Calculations on orthorhombic PbLaGe (151) in Cmcm, no. 63 with r2SCAN yield a γ_surf of 0.61 J/m². Calculations on cubic Ga6Pt6Sr5 (100) in Im-3m, no. 229 with r2SCAN yield a γ_surf of 0.94 J/m². With PBEsol, we obtain for tetragonal Zr2Sc2MgN5 (001) in I4/mmm, no. 139 a γ_surf of 1.37 J/m². With r²SCAN+D4, we obtain for cubic ErCl2 (311) in F-43m, no. 216 a γ_surf of 0.47 J/m². Calculations on monoclinic Nb5S6F6 (001) in C2/c, no. 15 with r²SCAN+rVV10 yield a γ_surf of 0.12 J/m². With PBEsol, we obtain for tetragonal Fe2SmSi2 (001) in I4/mmm, no. 139 (no spin) a γ_surf of 1.82 J/m². Calculations on α-Sn2Pd (114) with r2SCAN yield a γ_surf of 0.67 J/m². With r²SCAN+rVV10, we obtain for trigonal RhPr3Te4 (10-10) in P32, no. 145 (remark: perhaps lowered by a distortion) a γ_surf of 0.82 J/m². Calculations on the (001) surface of Hf2Nb2Si4Sb2TeS in P4mm with r2SCAN yield a γ_surf of 0.16 J/m². Calculations on tetragonal SnAg3Ge4P6 (100) in I-42m, no. 121 with r2SCAN (remark: may be polar) yield a γ_surf of 0.86 J/m². Calculations on the (111) surface of YZrRe2Os2 in Cmc21 with r2SCAN yield a γ_surf of 2.71 J/m². Calculations on tetragonal PtZn2O4 (103) in P4122, no. 91 with r2SCAN (remark: may be polar) yield a γ_surf of 1.66 J/m².